Simulation summary

According to DFT-r2SCAN, Ti2O(PO4)2 [P-1] (at 600 K) has a 100 × τ_4ph⁻¹/τ_total⁻¹ for heat-carrying modes of 15 and a 100 × κC/(κP + κC) of 33.
At the HSE06 + spin-orbit coupling level, the junction between In₀.₃₁₂₅Al₀.₆₈₇₅N and Al₀.₈₁₂₅Ga₀.₁₈₇₅N, pseudomorphic on GaN(0001) (remark: this method failed a lab check: barrier for holes) shows a valence-band offset (first layer minus the second layer) of 0.211 eV.
At the r2SCAN+U level, potassium copper nickel fluoride (K₂CuNiF₆) [P4/mbm] shows a magnetization M of 0.00 μB per atom.
According to r2SCAN + spin-orbit coupling, the Sc-Mn-Al compound ScMnAl₅ [P4/mmm] has a Sc orbital moment for magnetization along the c axis of -0.005 μB, a Mn orbital moment for magnetization along the c axis of 0.023 μB and an orbital moment of Mn for a-axis magnetisation of 0.018 μB.
At the r2SCAN + spin-orbit coupling level, the Sc-Mn-Zn compound Sc₆MnZn₅ [Immm] shows a magnetocrystalline anisotropy K of 0.027 MJ/m³ and an E_MAE of 0.038 meV per magnetic atom.
At the r2SCAN + spin-orbit coupling level, As2 S4 Sn3 Te2 [R3̄m] (remark: The undoped crystal's own electrons and holes change the coefficient by 10 μV/K or more up to 10¹⁸ per cm³ at 300 K, up to 10¹⁹ at 600 K and up to 10²⁰ at 900 K, and the second set's often at heavier doping and lower temperature too. Those values hang on the gap, and on giving electrons and holes the same relaxation time. r2SCAN usually makes a gap too narrow. HSE06 gives these bands a gap of 0.18 eV) shows a Seebeck coefficient Sc of the undoped material at 300 K of 61 uV/K, a Seebeck coefficient Sc of the undoped material at 600 K of 158 uV/K and a Seebeck coefficient Sc of the undoped material at 900 K of 114 uV/K.
At the r2SCAN+rVV10 level, GaIrSe3 [P21/m] shows a Vzz(Ir) of 12.2 ×10²¹ V/m², an EFG asymmetry parameter η at the Ir site of 0.87, an abs(CQ) for Ir of 240 MHz and a highest zero-field quadrupole resonance frequency of the Ir nuclei of 134 MHz.
At the DFT-r2SCAN level, 193Ir Mössbauer spectroscopy of zirconium iridium antimonide (Zr₁₀IrSb₅) [I422] shows a ΔEQ(Ir) of 3.07 mm/s, a Vzz(Ir) of 19.9 ×10²¹ V/m² and an EFG asymmetry parameter η at the Ir site of 0.00.